Simulation summary

Calculations on CuCoBr4 [No. 10] with r2SCAN yield a bulk modulus B of 17 GPa.
Calculations on NaAg3O4 [No. 10] with r2SCAN yield a magnetic moment of 0.00 Bohr magnetons per atom.
Calculations on TlBiO3 [No. 161] with r2SCANh yield a high-frequency relative permittivity of 5.82, a lowest zone-center optical phonon frequency of 77 cm-1 and a top of the phonon spectrum at Γ with the LO–TO correction applied of 563 cm-1.
With Boltzmann equation in r2SCAN+rVV10, with Cd's mass set to 200.6, we obtain for Cu2CdSiTe2Se2 [No. 5] (temperature: 300, mass of: Cd, mass: 200.6) a κ_l,avg (300 K, BTE, r2SCAN, mass of one element modified) of 2.90 W/mK, a lattice thermal conductivity along the most conductive direction at 300 K (BTE, r2SCAN, atomic mass of one element changed) of 3.17 W/mK, a smallest principal component of the lattice thermal conductivity tensor at 300 K from the Boltzmann transport equation with r²SCAN and a modified mass for one element of 2.41 W/mK, a κ_lat anisotropy ratio (max/min) at 300 K from the r2SCAN phonon BTE with mass substitution on a single element of 1.31, a r2SCAN BTE isotope-pure κ_ph at T = 300 K, averaged over directions, with one element assigned a different mass of 2.93 W/mK and a mean phonon Γ/ω at 300 K (r2SCAN BTE, atomic mass of one species altered) of 2.52 %.
With r2SCAN+U, with HSE06's ε∞, we obtain for Ba2AlV2F11 [No. 145] a top of the phonon spectrum at Γ with the LO–TO correction applied of 724 cm-1.
Calculations on Ba4Ag2O7 [No. 14] (temperature: 300, mass of: Ag, mass: 63.5) with Boltzmann equation in r2SCAN+U, with Ag's mass set to 63.5 yield an interband tunnelling share of the lattice thermal conductivity at 300 K (Boltzmann equation, r²SCAN+U, modified mass for one element) of 20.94 %, a τ_4ph⁻¹/τ_tot⁻¹ of heat-carrying modes (300 K, BTE, r²SCAN+U, modified mass for one element) of 12.6 %, a Λ_50 at 300 K (phonon BTE, r2SCAN+U, mass of one element changed) of 22.1 nm, a lattice thermal conductivity along the a axis at 300 K from the Boltzmann transport equation using r²SCAN+U, with the mass of one element altered of 1.86 W/mK, a lattice thermal conductivity along the b axis at 300 K (BTE, r2SCAN+U) with the atomic mass of one element modified of 1.45 W/mK and a c-axis lattice thermal conductivity at 300 K from the Boltzmann transport equation in r2SCAN+U with the atomic mass of one element modified of 1.53 W/mK.
With r2SCAN, we obtain for rutile GeO2 a ΔH_f of -1.82 eV per atom. Experiment gives it a formation enthalpy of -580.2 kJ/mol (crII, 298.15 K).
With r2SCAN, we obtain for CaRu2Ge2 [No. 139] a mass density of 7.12 g/cm³, an E_hull (compound itself excluded from the hull) of -78 meV per atom, a cohesion energy of 5.04 eV per atom and a N(E_F) of 0.38 per eV per atom.
With phonons alone in r2SCAN, at 300 K, we obtain for LiPd2In4 [P4/mmm] an electron MFP at 300 K (r²SCAN, incl. SOC correction if any) of 14.6 nm and a resistivity due to phonon scattering at 300 K, calculated with the r2SCAN functional and any correction for spin-orbit interaction of 7.60 μΩ-cm.
With phonons alone in r2SCAN, at 300 K, we obtain for LaPt [No. 63] an electronic mean free path ℓ at T = 300 K calculated with r²SCAN of 6.5 nm.
With DD-r2SCANH, we obtain for Si2BP [I-42d] a DD-r2SCANH minimum direct gap minus fundamental gap of 0.00 eV.
Calculations on BiZr4Te3 [No. 59] with phonons alone in r2SCAN, at 300 K yield an electronic mean free path ℓ at T = 300 K calculated with r²SCAN of 8.4 nm.
Calculations on chalcopyrite CuAlS2 [No. 122] with DD-r2SCANH with spin-orbit coupling yield a DD-r2SCANH minimum direct gap minus fundamental gap of 0.00 eV.
With r2SCAN, we obtain for Sr3Ga4Ge4 [No. 12] a mean atomic volume of 23.6 A^3/atom.
With r2SCAN, we obtain for LaPt2B [P6222] a Drude plasma frequency calculated with r2SCAN of 2.72 eV, a 300 K resistivity of 8-nm-wide square nanowires calculated with the r²SCAN functional of 55.9 μΩ-cm, a phonon contribution to the resistivity at 77 K (Ziman formula, r2SCAN meta-GGA) of 9.66 μΩ-cm, a Drude relaxation time at 300 K of 13.6 fs, a phonon-limited temperature coefficient of resistivity α (r2SCAN, 300 K) of 0.364 % per K and a resistivity ratio of the least conductive to the most conductive direction at the r2SCAN level of 1.66.
With r2SCAN, we obtain for YPdSn [Pnma] a modulus of rigidity of 42 GPa and a Young's modulus of 111 GPa.
Calculations on simple cubic BaBiO3 (wavelength: 633, thickness: 10) with PBEsol yield a polarised reflectance contrast ΔR at 633 nm of 0 points, a ⟨σ_abs⟩/V over the 400–700 nm band for a small sphere in H₂O of 6.1 μm² per μm³, a ⟨σ_abs⟩/V over the 700–1350 nm band for a small sphere in H₂O of 33.96 μm² per μm³ and a mean interband contribution to Im ε between 800 and 2500 nm of 0.0.
With r2SCAN+rVV10, we obtain for Sb3Te2S2 [No. 12] a plasma frequency for light polarized along a of 3.39 eV, a b-axis plasma frequency of 5.36 eV, a Drude plasma frequency for E ∥ c of 1.98 eV and an intraband plasma frequency maximised over crystal directions of 5.36 eV.
With HSE06, we obtain for Tl3AlCl6 [No. 36] a computed band gap of 4.35 eV.
Calculations on Ti3SnN [No. 221] with r2SCAN yield a mass density of 6.17 g/cm³, an E_hull (compound itself excluded from the hull) of 96 meV per atom, a cohesion energy of 5.40 eV per atom and a N(E_F) of 0.74 per eV per atom.
Calculations on the (211) surface of V [No. 229] with r2SCAN yield a surface formation energy of 2.97 J/m2. In experiments on V (bcc, Im-3m), the mean surface energy is 2.5 J/m².
Calculations on Pu2Sn [P63/mmc] with r2SCAN yield an inverse absorption coefficient α⁻¹ at 30.4 nm from time-dependent density functional theory of 14.7 nm, an inverse absorption coefficient α⁻¹ at 58.4 nm from time-dependent density functional theory of 15.7 nm, a R(30.4 nm) from TDDFT of 1 % and a R(58.4 nm) from TDDFT of 2.1 %.
Calculations on the (121) surface of ZrFeCo [No. 74] with r2SCAN yield a surface formation energy of 2.33 J/m2.
Calculations on HfSiTe3 [Pnma] with r2SCAN yield a r2SCAN electron-phonon coupling constant λ at a doping of 0.05 electrons per atom of 0.57, an α²F-weighted log-average phonon energy from r2SCAN with 0.05 excess electrons per atom of 7.1 meV, an anisotropic T_c at a doping of 0.05 electrons per atom (r2SCAN) of 1.6 K and a r2SCAN superconducting T_c for n-type doping of 0.05 electrons/atom of 1.4 K.